Task: estimate the LAK result for Sr2TiNbO6 (strontium titanium niobium oxide) (No. 123).
Answer: density of states within about 0.2 eV of the Fermi level 0.227 states/eV per atom

Task: estimate the HSEsol result for HfPtSi (Pnma) (+1% biaxial strain in the (001) plane).
Answer: theoretical band gap 0.00 eV

Q: What does LDA give for MgRhAs2 (magnesium rhodium arsenide) (No. 160)?
A: The volume is 22.4 Å³ per atom.

Task: estimate the B3PW91 result for ScN (scandium nitride) (No. 194).
Answer: theoretical smallest direct gap 2.595 eV
As measured, ScN (rock-salt, Fm-3m) has a smallest direct gap of 2.1 eV.

Task: estimate the PBEsol result for Lu2ScAlO6 (lutetium scandium aluminum oxide) (No. 148) (shear strain of +0.75% between the [1-100] and [0001] directions).
Answer: energy relative to the unstrained cell 0.132 meV/atom and shear stress 0.470 GPa

Task: estimate the WC result for InAlO3 (indium aluminum oxide) (No. 161) (lattice parameters set to GaAlO3 values).
Answer: theoretical smallest direct gap 2.879 eV

Task: estimate the PBEsol result for intermetallic Pd3Sn2Bi2 (No. 8) (under 9 GPa pressure).
Answer: density of states within about 0.2 eV of the Fermi level 0.355 states/eV per atom

Task: estimate the PET-MAD-S 1.6 (machine-learned potential) result for CN2Nb3 (No. 12) (+1.2% strain applied along the [001] axis).
Answer: energy relative to the unstrained cell 1.540 meV/atom and uniaxial stress, positive in tension 3.642 GPa